First-principles data

r2SCAN run on Mo0.51W0.49 glass (remark: a learned potential made the glass; some cells are partly ordered; this method failed its lab check) finished: κ_total(600 K) = 13.7 W/m·K
r2SCAN run on amorphous Ta0.61Zr0.26N0.13 (remark: a learned potential made the glass; some cells are partly ordered; this method failed its lab check) finished: κ_total(600 K) = 9.08 W/m·K